When the (0001) surface of YHf3O3N3 in R-3 is calculated with DFT (r2SCAN), the γ_surf is 1.42 J m-2.

We ran r2SCAN+rVV10 on the (100) surface of Ca2GeSe3 in Cm and found that its γ_surf is 0.56 J m-2.

We ran DFT (r2SCAN) on CuAu-ordered copper thiogallate (001) and found that its γ_surf is 0.50 J m-2.

When the (001) surface of KNaAl2Sb8 in Pmn21 is calculated with r2SCAN+rVV10 (remark: may be polar), the γ_surf is 0.55 J m-2.

We ran DFT (r2SCAN) on monoclinic Ge₇Se (101̄) in P2/m and found that its γ_surf is 0.90 J m-2.

When orthorhombic Cu₃TeSe₂ (011) in Imm2 is calculated with DFT (PBEsol), the γ_surf is 0.29 J m-2.

When orthorhombic Ni₃Si₂ (100) in Cmcm (spin-unpolarized) is calculated with DFT (r2SCAN), the γ_surf is 1.75 J m-2.

When trigonal V₂CH₂ (0001) in P3̄m1 is calculated with DFT (PBEsol), the γ_surf is 1.22 J m-2.

When triclinic BF₆P (100) in P1 is calculated with r2SCAN+rVV10, the γ_surf is 0.10 J m-2.

When rhombohedral MnMgNa₂F₆ (011̄2) in R3 is calculated with r2SCAN+U (remark: may be polar), the γ_surf is 0.66 J m-2.

When monoclinic Ta₂PaB₃O₁₂ (111) in C2/c is calculated with DFT (r2SCAN), the γ_surf is 0.67 J m-2.

When cubic GeIrTe (111) in P2₁3 is calculated with r2SCAN+rVV10, the γ_surf is 1.00 J m-2.